Computed values

transition-state theory on r²SCAN+rVV10 predicts that the reaction Ru(dmbd)(CO)3 → Ru(dmbd)(CO)2* + CO (Ru(dmbd)(CO)3 = tricarbonyl(2,3-dimethylbutadiene)ruthenium) at a full inhibitor layer of butylphosphonic acid (bound by BuPO3H2 + OH* → PC4H10O3* + H2O; 3.4 per nm²), less one molecule per cell, on amorphous SiO$_{2}$ with 4.1 OH/nm² (in-plane cell area 1.45 nm², pressure of the gas 10 Pa) (remark: not checked against measurements; a spectator ligand has slipped on or left its metal; from a constrained structure, not a true saddle; one patch of a glass that a learned potential made; the constraint may raise the top; the slab has a lower form; the true top may be higher; with estimated vibrations) has a log10 of the net rate per site in s⁻¹, ignoring competing reactions (150 °C) of -26.7, a log10 of the net rate per site in s⁻¹, ignoring competing reactions (250 °C) of -21.8 and a log10 of the net rate per site in s⁻¹, ignoring competing reactions (350 °C) of -18.4.
a collision-limit estimate on ωB97M(2)//PBE0-D3(BJ) gives the gas-phase reaction [Mg(OMe)2]2 → 2 Mg(OMe)2 (remark: not checked against measurements) a log10 of an upper bound on the high-pressure rate constant in s⁻¹ (200 °C) of -14.5, a log10 of an upper bound on the high-pressure rate constant in s⁻¹ (300 °C) of -9.1 and a log10 of an upper bound on the high-pressure rate constant in s⁻¹ (400 °C) of -5.3.